Simulation summary

Calculations on ordered Ba2SiSe0.5S3.5 (space group P1) with r2SCAN yield an electron effective mass of 0.85 m0. Calculations on VRbCl6 (space group C2/m) with TM yield an electron effective mass of 2.20 m0. With PBEsol, we obtain for Li2FrAs (space group Pmmn) an electron effective mass of 0.14 m0. With r2SCAN, we obtain for MgTl2SiTe3Se (space group Cm) an electron effective mass of 0.37 m0. Calculations on MgPbBaN6Ge6O6 (space group R3) with r2SCAN yield an electron effective mass of 1.24 m0. With r2SCAN, we obtain for Ba2GeO2S2 (space group P21/m) an electron effective mass of 0.61 m0. Calculations on GaCd2AgS4 (space group I-42m) with r2SCAN yield an electron effective mass of 0.16 m0. Calculations on Ag4AlInGa2S8 (space group C2/m) with PBEsol (remark: doubtful) yield an electron effective mass of 0.37 m0. With vdW-DF2, we obtain for La2SeF2Cl2 (space group R-3m) (remark: doubtful) an electron effective mass of 7.18 m0. Calculations on ordered Cd0.6Zn0.4Se0.2Te0.4S0.4 (space group Pm) with PBEsol yield an electron effective mass of 0.08 m0. Calculations on ordered SrTe1.5Se1.5 (space group Cm) with PBEsol (remark: doubtful) yield an electron effective mass of 0.26 m0. Calculations on Rh3Lu3LiNa2Sb3 (space group Imm2) with PBEsol (remark: doubtful: the gap is so narrow that the bands may be inverted) yield an electron effective mass of 0.14 m0.